Relaxed structures from a DFT study of NH3 adsorbed on Si-terminated NbSi2(10-12) precovered with 5.9 N per nm²

They can include metastable forms and reference structures, such as a clean host or a free molecule. Learned potentials proposed many of the starting structures, and made any amorphous part.

A slab (H3N10Nb27Si60), relaxed in rev-vdW-DF2 with the first 45 atoms held:
100
Lattice="14.3393 0 0 -4.658 10.7008 0 0 0 25" pbc="T T F"
Si 10.837 1.617 6
Si 6.56 2.243 6.037
Si -0.275 5.184 6
Si 9.787 5.81 6.037
Si 2.952 8.751 6
Si -1.325 9.377 6.037
Si 13.782 0.504 6.487
Si 2.67 4.071 6.487
Si 5.897 7.638 6.487
Nb 8.364 0.541 6.881
Si 4.105 1.081 6.863
Nb 11.592 4.108 6.881
Si 7.332 4.648 6.863
Nb 0.479 7.674 6.881
Si 10.559 8.215 6.863
Nb 0.284 2.986 7.313
Nb 3.511 6.553 7.313
Nb 6.738 10.12 7.313
Nb 1.702 0.082 7.744
Nb 4.929 3.648 7.744
Nb 8.156 7.215 7.744
Si 9.119 3.031 7.763
Si -1.993 6.598 7.763
Si 1.234 10.165 7.763
Si 12.238 1.901 8.138
Si 1.126 5.468 8.138
Si 4.353 9.035 8.138
Si 6.803 2.023 8.588
Si 2.526 2.649 8.626
Si 10.03 5.59 8.588
Si 5.753 6.216 8.626
Si -1.082 9.157 8.588
Si 8.981 9.783 8.626
Si 9.748 0.911 9.076
Si -1.364 4.478 9.076
Si 1.863 8.045 9.076
Nb 4.331 0.947 9.47
Si 0.071 1.487 9.451
Nb 7.558 4.514 9.47
Si 3.298 5.054 9.451
Nb 10.785 8.081 9.47
Si 6.525 8.621 9.451
Nb 10.589 3.393 9.901
Nb -0.523 6.96 9.901
Nb 2.704 10.526 9.901
Nb 12 0.497 10.315
Si 5.129 3.463 10.334
Nb 0.856 4.045 10.286
Si 8.319 7.04 10.307
Si -2.79 10.579 10.318
Nb 4.133 7.626 10.362
Si 8.232 2.251 10.68
Si 11.47 5.823 10.682
Si 0.335 9.412 10.723
Si 2.753 2.472 11.173
Si 12.805 2.994 11.185
Si 1.699 6.576 11.223
Si 9.189 9.552 11.229
Si 4.929 10.197 11.186
Si 6.013 6.019 11.266
Si 9.026 4.935 11.518
Si -2.053 8.445 11.588
Si 5.689 1.264 11.673
Nb 6.769 8.555 12.049
Nb 0.333 1.277 12.107
Si 10.37 2.002 12.12
Nb 3.574 4.907 12.053
Si -0.733 5.56 12.143
Si 2.493 9.021 12.138
Nb 9.884 7.301 12.41
Nb 3.248 0.261 12.451
Nb 6.538 3.747 12.701
Si 0.693 3.752 12.847
Si 11.903 0.316 12.899
Nb 7.895 0.966 12.889
Nb 11.111 4.509 12.901
Nb 0.124 7.954 12.903
Si 4.324 7.612 13.043
Si 7.588 6.429 13.22
N 4.802 3.667 13.433
N 1.488 0.156 13.45
Si 0.998 10.338 13.625
Si 3.351 2.777 13.706
Si 12.971 2.924 13.719
N 13.14 1.144 13.849
N 2.127 4.201 13.76
N 3.666 6.27 13.804
Si 5.176 10.126 13.763
Si 1.972 6.075 13.937
N 10.994 6.268 13.861
N 5.523 8.443 13.926
N 7.85 2.589 13.954
Si -2.231 7.604 13.988
Si -3.901 9.391 13.984
Si 8.832 3.99 14.192
N 7.475 5.099 14.255
H 13.48 0.64 14.692
N 9.581 9.736 15.472
H 8.979 9.004 15.854
H -4.223 10.183 16.221

A slab (H3N10Nb27Si60), relaxed in rev-vdW-DF2 with the first 45 atoms held:
100
Lattice="14.3393 0 0 -4.658 10.7008 0 0 0 25" pbc="T T F"
Si 10.837 1.617 6
Si 6.56 2.243 6.037
Si -0.275 5.184 6
Si 9.787 5.81 6.037
Si 2.952 8.751 6
Si -1.325 9.377 6.037
Si 13.782 0.504 6.487
Si 2.67 4.071 6.487
Si 5.897 7.638 6.487
Nb 8.364 0.541 6.881
Si 4.105 1.081 6.863
Nb 11.592 4.108 6.881
Si 7.332 4.648 6.863
Nb 0.479 7.674 6.881
Si 10.559 8.215 6.863
Nb 0.284 2.986 7.313
Nb 3.511 6.553 7.313
Nb 6.738 10.12 7.313
Nb 1.702 0.082 7.744
Nb 4.929 3.648 7.744
Nb 8.156 7.215 7.744
Si 9.119 3.031 7.763
Si -1.993 6.598 7.763
Si 1.234 10.165 7.763
Si 12.238 1.901 8.138
Si 1.126 5.468 8.138
Si 4.353 9.035 8.138
Si 6.803 2.023 8.588
Si 2.526 2.649 8.626
Si 10.03 5.59 8.588
Si 5.753 6.216 8.626
Si -1.082 9.157 8.588
Si 8.981 9.783 8.626
Si 9.748 0.911 9.076
Si -1.364 4.478 9.076
Si 1.863 8.045 9.076
Nb 4.331 0.947 9.47
Si 0.071 1.487 9.451
Nb 7.558 4.514 9.47
Si 3.298 5.054 9.451
Nb 10.785 8.081 9.47
Si 6.525 8.621 9.451
Nb 10.589 3.393 9.901
Nb -0.523 6.96 9.901
Nb 2.704 10.526 9.901
Nb 11.981 0.468 10.284
Si 5.092 3.473 10.332
Nb 0.894 4.034 10.299
Si 8.334 7.003 10.313
Nb 4.092 7.625 10.331
Si -2.745 10.61 10.33
Si 8.23 2.284 10.713
Si 11.43 5.839 10.709
Si 0.354 9.381 10.668
Si 2.798 2.446 11.214
Si 12.814 2.998 11.214
Si 5.975 6.013 11.237
Si 1.677 6.608 11.173
Si 9.257 9.636 11.155
Si 4.924 10.146 11.218
Si 5.837 1.413 11.527
Si -2.179 8.421 11.648
Si 8.995 4.88 11.683
Nb 0.379 1.377 12.039
Nb 6.846 8.478 12.006
Si 10.373 1.961 12.139
Nb 3.481 4.967 12.054
Si -0.759 5.398 12.054
Si 2.469 9.142 12.175
Nb 6.636 3.766 12.494
Nb 9.732 7.405 12.462
Nb 3.366 0.191 12.677
Si 11.839 0.228 12.891
Nb 7.929 0.907 12.918
Nb 11.251 4.374 12.905
Si 4.099 7.508 12.922
Nb -0.001 8.09 12.892
Si 1.165 4.136 12.953
Si 4.244 2.889 13.276
N 1.63 0.146 13.412
N 8.047 7.461 13.47
Si -2.218 6.762 13.581
Si 9.864 9.954 13.687
N 13.306 0.687 13.763
N 0.537 2.79 13.776
Si 1.694 6.314 13.791
N 5.51 8.072 13.79
Si 5.229 9.899 13.81
Si 13.173 2.568 13.911
Si 9.111 3.451 13.889
N 3.416 6.278 13.871
Si 6.648 6.527 13.88
N 0.056 9.739 13.915
N 7.565 2.709 14.021
Si 5.669 0.442 14.27
N 4.311 1.538 14.277
N 5.892 0.298 16.241
H 1.829 10.203 16.501
H 6.318 1.158 16.606
H 4.963 0.179 16.665

A slab (N9Nb27Si60), relaxed in rev-vdW-DF2 with the first 45 atoms held:
96
Lattice="14.3393 0 0 -4.658 10.7008 0 0 0 25" pbc="T T F"
Si 10.837 1.617 6
Si 6.56 2.243 6.037
Si -0.275 5.184 6
Si 9.787 5.81 6.037
Si 2.952 8.751 6
Si -1.325 9.377 6.037
Si 13.782 0.504 6.487
Si 2.67 4.071 6.487
Si 5.897 7.638 6.487
Nb 8.364 0.541 6.881
Si 4.105 1.081 6.863
Nb 11.592 4.108 6.881
Si 7.332 4.648 6.863
Nb 0.479 7.674 6.881
Si 10.559 8.215 6.863
Nb 0.284 2.986 7.313
Nb 3.511 6.553 7.313
Nb 6.738 10.12 7.313
Nb 1.702 0.082 7.744
Nb 4.929 3.648 7.744
Nb 8.156 7.215 7.744
Si 9.119 3.031 7.763
Si -1.993 6.598 7.763
Si 1.234 10.165 7.763
Si 12.238 1.901 8.138
Si 1.126 5.468 8.138
Si 4.353 9.035 8.138
Si 6.803 2.023 8.588
Si 2.526 2.649 8.626
Si 10.03 5.59 8.588
Si 5.753 6.216 8.626
Si -1.082 9.157 8.588
Si 8.981 9.783 8.626
Si 9.748 0.911 9.076
Si -1.364 4.478 9.076
Si 1.863 8.045 9.076
Nb 4.331 0.947 9.47
Si 0.071 1.487 9.451
Nb 7.558 4.514 9.47
Si 3.298 5.054 9.451
Nb 10.785 8.081 9.47
Si 6.525 8.621 9.451
Nb 10.589 3.393 9.901
Nb -0.523 6.96 9.901
Nb 2.704 10.526 9.901
Nb 11.979 0.471 10.285
Si 5.09 3.469 10.334
Nb 0.891 4.035 10.301
Si 8.335 7.004 10.312
Nb 4.091 7.626 10.331
Si -2.745 10.609 10.328
Si 8.228 2.28 10.715
Si 11.431 5.837 10.711
Si 0.355 9.382 10.672
Si 2.804 2.45 11.209
Si 12.813 2.997 11.212
Si 5.974 6.013 11.235
Si 1.677 6.611 11.171
Si 9.254 9.636 11.156
Si 4.922 10.144 11.219
Si 5.838 1.399 11.535
Si -2.179 8.412 11.642
Si 8.999 4.883 11.678
Nb 0.38 1.376 12.039
Nb 6.845 8.477 12.005
Si 10.369 1.962 12.138
Nb 3.478 4.971 12.056
Si -0.763 5.407 12.06
Si 2.469 9.142 12.17
Nb 6.632 3.766 12.497
Nb 9.731 7.406 12.461
Nb 3.362 0.196 12.682
Si 11.842 0.227 12.888
Nb 7.936 0.904 12.932
Nb 11.253 4.371 12.904
Si 4.099 7.511 12.923
Nb -0.003 8.084 12.894
Si 1.167 4.133 12.952
Si 4.229 2.91 13.305
N 1.621 0.143 13.409
N 8.046 7.453 13.464
Si -2.221 6.763 13.59
Si 9.86 9.954 13.698
N 13.304 0.689 13.763
N 0.538 2.787 13.771
Si 1.692 6.311 13.796
N 5.513 8.066 13.79
Si 5.239 9.89 13.808
Si 13.176 2.566 13.92
Si 9.123 3.488 13.909
N 3.411 6.281 13.866
Si 6.647 6.521 13.879
N 0.008 9.729 13.931
N 7.592 2.726 13.991
Si 5.63 0.439 14.198
N 4.265 1.528 14.27
